{"compound": "amorphous InGaZnO4 (cooled at 3 K/ps)", "system": "O atom (neighbours Ga at 1.80 Å (which has 3 O), Ga at 1.83 Å (4 O), Zn at 2.01 Å (4 O); 2.52 Å from the defect) at an O vacancy (charge +1; the missing O was bonded to 3 Ga; nearest metals Ga at 1.9 Å, Ga at 1.9 Å, Ga at 2.2 Å, Ga at 2.9 Å and Zn at 3.4 Å)", "method": "LAK on r²SCAN geometries", "remark": "a learned potential made the glass; this form is never the stable one in HSE06", "net s spin on the atom (in its PAW sphere) [electrons]": 0.005, "net p spin on the atom (in its PAW sphere) [electrons]": 0.067}
{"compound": "OH-terminated α-cristobalite SiO2(101) bearing 4.9 single Si–OH groups per square nanometer", "system": "C atom (bonded to 3 H and C; 2.3 Å above the adsorbate-free surface's top heavy atom) of intact adsorbed GaEt3, surface coverage 0.61 nm⁻²", "method": "PBEsol ΔSCF on r²SCAN+rVV10 geometries", "remark": "its lab check passed, but had no case like this", "core-level C 1s binding energy (from the vacuum level of the adsorbate-free surface, calibrated to one measured line) [eV]": 289.99}